Compound & Symmetry & Case & Method & Result \\
\hline
Al$_4$AuPt$_5$Ca$_2$ & Cmmm & uniaxially strained by +0.75% along [001] & HSE12 & energy relative to the unstrained cell 0.738 meV/atom; uniaxial stress, positive in tension 1.768 GPa \\
Hf$_2$Te & I4/mmm & - & PET-OMat-S (machine-learned potential) & volume 22.1 Å³ per atom \\